At the PET-OMat-S+D3(BJ) (machine-learned potential) level, CuAu-ordered Ga$_{2}$AsP (remark: without LO-TO splitting) shows a top optical phonon of 347 cm-1.

According to rigid-ion Morse (force field), MgZn$_{2}$O$_{3}$ (space group Cmc2$_{1}$) (under biaxial strain of +3% in the (001) plane) has an energy relative to the unstrained cell of 6.843 meV/atom and a mean in-plane stress, positive in tension of 0.660 GPa.